At the DFT (PBEsol) level, a two-dimensional structure of HfSnS2Se2 (under an in-plane biaxial strain of +0.8%) shows a mean density of states in a window of roughly ±0.2 eV centred on E_F of 0.131 states/eV per atom, an E(ε) − E(0) of 1.041 meV/atom and a mean in-plane 2D stress (positive = tensile) of 0.596 N/m.
According to DFT (LDA), L12 Ni3Pt (No. 221) has a mean density of states in a window of roughly ±0.2 eV centred on E_F of 1.612 states/eV per atom, a spin polarization around the Fermi energy of -65.95 % and a largest on-site spin moment of 0.676 μ_B.
According to r2SCAN+rVV10, Sc3TiN4 (No. 221) has a mean density of states in a window of roughly ±0.2 eV centred on E_F of 0.164 states/eV per atom.
At the DFT (r2SCAN) level, a two-dimensional structure of GaSbSe3 (under an in-plane biaxial strain of +3%) (remark: doubtful) shows a mean density of states in a window of roughly ±0.2 eV centred on E_F of 0.215 states/eV per atom.
According to RPBE, Si3GeSn2 (No. 8) has a mean density of states in a window of roughly ±0.2 eV centred on E_F of 0.076 states/eV per atom.
At the DFT (r2SCAN) level, RuAlN (No. 129) shows a mean density of states in a window of roughly ±0.2 eV centred on E_F of 0.345 states/eV per atom.
At the PW91 level, a sheet of TiSnS4 (-1.2% biaxial strain in its plane) shows a mean density of states in a window of roughly ±0.2 eV centred on E_F of 0.162 states/eV per atom, an E(ε) − E(0) of 2.977 meV/atom and a mean in-plane 2D stress (positive = tensile) of -1.043 N/m.
According to DFT (r2SCAN), iridium disulphide (No. 164) has a mean density of states in a window of roughly ±0.2 eV centred on E_F of 0.476 states/eV per atom and an average electron speed at the Fermi level of 4.599 10⁵ m/s.